crystal; symmetry; functional; computed smallest direct gap [eV]
Ga2Al3P3Bi2; Imm2, no. 44; r2SCAN; 0.599
scandium indium nitride (Sc2InN3); P-3m1, no. 164; PBE0; 4.064